DFT results

* diamond cubic silicon (Fd3̄m), N at a substitutional site adjacent to N at a substitutional site (NSi–NSi), charge 0, D3d symmetry, local vibrational mode: the 2nd highest of 2, shared by the defect's N and N, 2-fold degenerate: r2SCAN mode KE fraction on one Si at 1.83 Å from defect N (5th highest of 6 values) 0.03, mode KE fraction on one Si at 1.83 Å from defect N (6th highest of 6 values) 0.03
* sapphire (alumina), substitutional Si on the Al site adjacent to substitutional N on the O site (SiAl–NO), charge 0, C1 symmetry, local vibrational mode: the only one, mainly a stretch of Si-N: r2SCAN fraction of the mode's kinetic energy localized on the defect's N atom 0.74, fraction of the mode's kinetic energy localized on the defect's Si atom 0.11, angle between the c axis and the displacement of the defect N atom 52 degrees